DFT results

α-quartz silica, complex of a nitrogen atom occupying an oxygen lattice site and a sodium interstitial defect, charge +1, spin 1/2, about C1 symmetry, nucleus: Na with 5 O at 2.16 to 2.53 Å and 1 N at 2.43 Å, part of the defect, 2.43 Å from the atom with the most spin | HSE06 | ²³Na quadrupolar coupling constant CQ: -4.98 MHz | EFG asymmetry (Vxx − Vyy)/Vzz: 0.65 | local spin population from Voronoi analysis: -0.001 electrons | site-projected net spin of s character (PAW sphere): -0.001 electrons
B1 magnesium oxide, complex of a lithium atom occupying a magnesium lattice site and a sodium atom occupying a magnesium lattice site, charge -1, spin 1/2, about Cs symmetry, nucleus: Na with 6 O at 2.20 to 2.26 Å, part of the defect, 2.26 Å from the atom with the most spin | r²SCAN on HSE06 geometries (remark: HSE06, which gave the structure, may spread the hole too far) | ²³Na quadrupolar coupling constant CQ: 1.68 MHz | local spin population from Voronoi analysis: 0.000 electrons